## amorphous SnO2
HSE06 results
remark: a learned potential made the glass; not checked against measurements
share of the highest filled state on Sn: 3 %
share of the highest filled state on O: 97 %